DFT results

At the MS0 level, the (110) surface of MgScPtAu (F-43m) (9.2 Å film) shows a vacuum work function of 3.98 eV.

According to PBEsol+DMFT, 6H-perovskite Ba3LaRu2O9 has a largest screened d-shell local moment in the paramagnetic phase of 1.797 μ_B and a maximum equal-time d-shell moment of 2.240 μ_B.

According to DFT-PBEsol, V4Ga3Si5 (P1) has a V/N of 15.1 Å^3/atom.

At the DFT-r2SCAN level, substitutional Fe on the Ni site (Fe_Ni) (12-fold site) in Ge1 Ni4 Si1 (P4mm, tetragonal) (sublattice concentration 1/16) shows a ΔE_sub of 1.36 eV.

According to DFT-PBEsol, a (100)-oriented Ir1 Ru1 Si2 Sr1 surface (I-4m2, tetragonal) (8.3-Å-thick slab) has a vacuum work function of 4.10 eV.

At the MACE-MPA-0 (machine-learned potential) level, I1 O6 Pt1 Rb1 (P312, trigonal) shows a ΔHf of -0.89 eV/atom.

At the DFT-r2SCAN level, a (001)-oriented scheelite RbReO4 surface (16.2-Å-thick slab) shows an IP of 7.85 eV.

According to optB86b-vdW, a (11-20)-oriented Cu1 Ir1 S2 surface (R-3m, rhombohedral) (10.7-Å-thick slab) has a CBM depth below vacuum of 5.13 eV.